Calculated properties

[HSEsol] Ir2AuTe4 [Fd-3m]: density of states within about 0.4 eV of the Fermi energy = 0.317 states/eV per atom